Calculated properties

Q: What does HSE06+rVV10 on r²SCAN+rVV10 geometries give for a single Co atom on unsupported pristine single-layer graphene at 4% equibiaxial tensile strain (remark: the same calculation in r2SCAN+rVV10 missed its lab check)?
A: The E_b at the lowest-energy site, relative to the free atom (positive = bound) is 0.46 eV and the transition-state energy for penetration relative to the free atom is 4.34 eV.

Task: estimate the rev-vdW-DF2 on r²SCAN+rVV10 geometries result for Bi adatom on free-standing single-layer 1H-MoS2 containing three empty S columns about one ring (remark: the same calculation in r2SCAN+rVV10 missed its lab check).
Answer: E_b at the lowest-energy site, relative to the free atom (positive = bound) 4.39 eV, transition-state energy for penetration relative to the free atom -1.94 eV, energy of the most strongly bound site measured from the adatom state on the pristine sheet -3.99 eV and energy of the penetration transition state referenced to the adatom on the pristine sheet -1.54 eV

Task: estimate the r²SCAN+rVV10 result for one W atom on free-standing monolayer 1H-MoS2 with two S vacancies, one in each face and as close as they can be, at 6% biaxial tension (remark: this method missed its lab check).
Answer: E_b at the lowest-energy site, relative to the free atom (positive = bound) 7.13 eV, transition-state energy for penetration relative to the free atom -5.90 eV, energy at the most stable site relative to bulk W 1.23 eV, E_TS for penetration vs. bulk W 2.46 eV, energy of the most strongly bound site measured from the adatom state on the pristine sheet -1.40 eV and energy of the penetration transition state referenced to the adatom on the pristine sheet -0.18 eV

Q: What does RPBE on r²SCAN+rVV10 geometries give for Sb adatom on free-standing O-doped 1H-MoS2 monolayer (one upper-face S replaced by O) (remark: the same calculation in r2SCAN+rVV10 missed its lab check)?
A: The E_b at the lowest-energy site, relative to the free atom (positive = bound) is -0.11 eV, the transition-state energy for penetration relative to the free atom is 6.67 eV, the energy of the most strongly bound site measured from the adatom state on the pristine sheet is -0.09 eV and the energy of the penetration transition state referenced to the adatom on the pristine sheet is 6.47 eV.

Task: estimate the HSE06+rVV10 on r²SCAN+rVV10 geometries result for Fe/1H-WSe2 free-standing monolayer with two adjacent top-face Se monovacancies (one Fe atom) (remark: the same calculation in r2SCAN+rVV10 missed its lab check).
Answer: E_b at the lowest-energy site, relative to the free atom (positive = bound) 3.25 eV, transition-state energy for penetration relative to the free atom 0.09 eV, energy of the most strongly bound site measured from the adatom state on the pristine sheet -2.90 eV and energy of the penetration transition state referenced to the adatom on the pristine sheet 0.43 eV

Task: estimate the PBEsol on rescaled r²SCAN geometries result for the complex formed by two interstitial nitrogen atoms in hexagonal ruthenium (Ru) (P63/mmc) (96 atoms in the defect-free supercell) (remark: not checked against measurements; may not be converged with the k-mesh).
Answer: binding energy E_b in the most energetically favorable arrangement identified (positive values indicate attraction) 0.007 eV

Task: estimate the r²SCAN+rVV10 result for one Ru atom on free-standing pristine monolayer GaS (remark: this method missed its lab check).
Answer: E_b at the lowest-energy site, relative to the free atom (positive = bound) 4.90 eV and energy at the most stable site relative to bulk Ru 1.77 eV

Q: What does r2SCAN give for Si on one Al site paired with F displaced from the center of a second, vacant Al site in cubic aluminum (Al) (Fm-3m) (supercell of 108 sites, pair distance 4.11 Å, ideal sites 2.82 Å apart, no shared host neighbours, F with 3 neighbouring Al) (remark: this method missed its lab check on indium's pairs in Cu and Ag; may include binding to the vacancy beside F)?
A: The binding energy E_b (positive values indicate an attractive interaction) is 0.072 eV.

Task: estimate the r²SCAN+rVV10 result for one Ta atom on free-standing pristine monolayer 1T-PtS2 (remark: this method missed its lab check; may not be converged).
Answer: E_b at the lowest-energy site, relative to the free atom (positive = bound) 7.93 eV, transition-state energy for penetration relative to the free atom -4.98 eV, energy at the most stable site relative to bulk Ta 0.37 eV and E_TS for penetration vs. bulk Ta 3.33 eV

Q: What does r²SCAN+rVV10 give for single Bi atom on unsupported 1H-phase WS2 monolayer with a pore left by removing one W and its full shell of six S (remark: this method missed its lab check; the empty opening is metastable)?
A: The E_b at the lowest-energy site, relative to the free atom (positive = bound) is 6.47 eV, the energy at the most stable site relative to bulk Bi is -3.93 eV and the energy of the most strongly bound site measured from the adatom state on the pristine sheet is -6.20 eV.

Q: What does HSE06+rVV10 on r²SCAN+rVV10 geometries give for single Ir atom on suspended single-layer 1T-PtS2 with one V_S in the top face (remark: the same calculation in r2SCAN+rVV10 missed its lab check)?
A: The E_b at the lowest-energy site, relative to the free atom (positive = bound) is 5.41 eV, the transition-state energy for penetration relative to the free atom is -2.83 eV, the energy of the most strongly bound site measured from the adatom state on the pristine sheet is -2.31 eV and the energy of the penetration transition state referenced to the adatom on the pristine sheet is 0.27 eV.

Q: What does RPBE on r²SCAN+rVV10 geometries give for Ti/1H-MoS2 free-standing monolayer with two adjacent top-face S monovacancies (one Ti atom) (remark: the same calculation in r2SCAN+rVV10 missed its lab check)?
A: The E_b at the lowest-energy site, relative to the free atom (positive = bound) is 5.05 eV, the transition-state energy for penetration relative to the free atom is -1.75 eV, the energy of the most strongly bound site measured from the adatom state on the pristine sheet is -2.97 eV and the energy of the penetration transition state referenced to the adatom on the pristine sheet is 0.33 eV.